Calculated properties

Calculations on the gas-phase silylation MoHCp(CO)3 + Si2H6 → Mo(SiH3)Cp(CO)3 + SiH4 with r²SCAN-D4//ωB97X-D3(BJ) (remark: not checked against measurements) yield a 298 K reaction enthalpy of -39.0 kJ/mol.